Calculated properties

Calculations on ordered Cd<sub>0.5</sub>Zn<sub>0.5</sub>Te (space group #160) (biaxial ε<sub>∥</sub> = -1%, (0001) plane) with PET-OMat-S (machine-learned potential) (remark: without LO-TO splitting) yield a maximum zone-center phonon frequency (no LO-TO splitting) of 166 cm-1.